Simulation summary

TiNb [R3̄m], at 10 GPa | r2SCAN meta-GGA | calculated bandgap energy: 0.0 eV
TiSn₂S₃Se₃ [P3m1] | rev-vdW-DF2 | unit cell dimension a: 3.669 Å | c-axis lattice parameter: 17.89 Å | crystallographic density Dx: 4.922 g/cm3 | avg. NN distance rNN: 2.602 Å